crystal; case; method; remark; binding energy of the Ti 2p3/2 photoemission line (zero at the Fermi level, calibrated using one measured line) [eV]
TiN(100) (clean surface); "surface Ti atom (bonded to 5 N, and to Cl of the adsorbate; level with the adsorbate-free surface's top heavy atom; one of 4 alike) beside intact adsorbed MoCl5, surface coverage 0.86 nm⁻²"; r²SCAN ΔSCF on r²SCAN+rVV10 geometries; "its lab check passed, but had no case like this; may be in another magnetic state; its calibration, in a metal, may not carry over; may include a change of magnetic state"; 454.09
bare C54-TiSi2(001); "surface Ti atom (bonded to 7 Si, and to F of the adsorbate; 0.2 Å above the adsorbate-free surface's top heavy atom; one of 2 alike) beside reacted XeF2 (split into Xe (on Ti) and 2 × F (on Ti)), coverage 0.64 per nm²"; RPBE ΔSCF on r²SCAN+rVV10 geometries; "its lab check passed, but had no case like this; the thin slab distorts; the surface is metastable, as it has a lower form; its calibration, in a metal, may not carry over; other products may be lower"; 454.45